Simulation summary

* hexagonal Ti [P6₃/mmc, hexagonal], freestanding NW (wire axis ∥ [101̄0], D = 0.59 nm), 8 atoms/cell, 300 K, I ∥ wire axis: PBEsol on rescaled r²SCAN geometries (remark: not checked against measurements; partly reconstructed from the ideal cut) ballistic conductance for a Fermi level shift of -0.2 eV 3.22 G₀, ballistic conductance for a Fermi level shift of -0.1 eV 2.40 G₀, ballistic conductance for a Fermi level shift of +0.1 eV 1.18 G₀, ballistic conductance for a Fermi level shift of +0.2 eV 1.18 G₀